Calculations on a Fe3Zn(110) slab (space group Fm-3m, no. 225) with r²SCAN yield a workfunction of 4.78 eV. With r²SCAN, we obtain for BaCo2Ge2 (space group I4/mmm) an energy lowering from the most stable collinear to a spiral spin structure of 0.0 meV per magnetic atom, a spin-spiral twist rate q of 0 ° per nm, an angular deviation δθ from collinearity for the nearest twisted spin pair in the magnetic spiral of 0.00 ° and a fraction of the spin-twist energy cost canceled by competing exchange interactions of 0.00 %. Calculations on TiGeF8 (space group R-3, no. 148) with QSGW with the vertex yield a bandgap Eg (QSGW + vertex) of 9.60 eV and a minimum direct band gap from QSGW with vertex corrections of 9.60 eV. With r2SCAN+U+rVV10, we obtain for CrSi4O11 (space group Pmc21) a cell volume per atom of 15.7 Å3/atom.